Computed values

## Si(100)-(2×1):H with one H bonded to each Si of every dimer, band of the rock of CH3 bonded to N (mixed with the rock of CH3 bonded to C; the higher in wavenumber of 2 such; 2 modes per cell) at the reacting site after the step Si-H* + Hf(NEtMe)4 → Si-Hf(NEtMe)3* + HNEtMe, 1.2 nm² cell
GGA-PBEsol results
remark: the product may have lower forms
harmonic wavenumber (intensity-weighted mean): 1206 cm-1

## HfO2 (Pca21), Si on Hf's site next to interstitial H, charge +1, C1 symmetry, local vibrational mode: the 2nd highest of 2, a bend or wag of H across its bond to O
PBEsol at r2SCAN's lattice results
harmonic wavenumber: 1208 cm-1

## amorphous SiO<sub>2</sub> with 4.1 OH/nm², band of the bend of OH bonded to Si (mixed with the motion of the slab's own bonds; the lower in wavenumber of 2 such; one mode per cell) at the reacting site before the step O-H* + O-MoCl4* → (O)2MoCl3* + HCl (earlier: MoCl5 binds at O-H and loses Cl as HCl), 1.5 nm² cell
r2SCAN+rVV10 results
remark: such values missed their lab check in r2SCAN+rVV10; one small patch, and a learned potential made the glass; less sure, as it couples to atoms that were held
harmonic wavenumber: 821 cm-1

## (0001) surface of β-Si<sub>3</sub>N<sub>4</sub> bearing 6.0 OH and 6.0 NH per square nanometer, band of the Si-O stretch of OH bonded to Si (mixed with the antisymmetric Si-N stretch of NH bonded to two Si; motion of the slab's own bonds; 15 modes per cell), 1.5 nm² cell
GGA-PBEsol results
remark: such values missed their lab check in r2SCAN+rVV10
harmonic wavenumber (intensity-weighted mean): 922 cm-1

## gaseous RuF(CO)⁺, triplet, cation of: carbonylfluororuthenium
ωB97X-D3(BJ) results
remark: a ground state's spin is unsure
harmonic wavenumber (mode 1 of 6 in ascending order): 145 cm-1
harmonic wavenumber (mode 2 of 6 in ascending order): 377 cm-1
harmonic wavenumber (mode 3 of 6 in ascending order): 437 cm-1
harmonic wavenumber (mode 4 of 6 in ascending order): 446 cm-1
harmonic wavenumber (mode 5 of 6 in ascending order): 732 cm-1
harmonic wavenumber (mode 6 of 6 in ascending order): 2288 cm-1

## InP(100)-(2×2), ending in P dimers with one H each, band of the bend of PH bonded to two In and P (the higher in wavenumber of 2 such; 4 modes per cell), 1.4 nm² cell
rev-vdW-DF2 results
harmonic wavenumber (intensity-weighted mean): 717 cm-1

## 4H-silicon carbide, N–N complex (N<sub>i</sub>–N<sub>i</sub>), 4H polytype, charge 0, C1 symmetry, further mode above the host's phonon bands: the only one, largest on a C with 4 Si as neighbours
r²SCAN results
harmonic wavenumber: 987 cm-1

## α-alumina (R-3c), Hf–C complex (Hf<sub>Al</sub>–C<sub>Al</sub>), charge +2, C3 symmetry, local vibrational mode: the 2nd highest of 2, mostly of atoms other than the defect's C
RPBE at r2SCAN's lattice results
remark: its lab check passed, but had no case like this
harmonic wavenumber: 1028 cm-1